Task: estimate the r²SCAN+U result for Ca2CoPoO6 in P21/c.
Answer: mean combined spin moment of each Co atom and the polarization it induces 3 Bohr magnetons

Q: What does r2SCAN give for FeGe₂RuY in I4̄m2, no. 119?
A: The mean combined spin moment of each Fe atom and the polarization it induces is 3.01 Bohr magnetons.